Simulation summary

According to DFT (PBEsol), the (11-20) surface of Ti2InC [P63/mmc] (7.8 Å film) has a ⟨dNN⟩ of 2.264 Å, a slab thickness between the outermost nuclei of 6.140 Å and a shortest interatomic distance d_min of 1.986 Å.

According to DFT-LDA, the hexagonal niobium disilicide(0001) surface (4.4 Å film) has a vacuum work function of 4.58 eV. Experiment gives NbSi2 (P6222) a work function of 4.2 eV.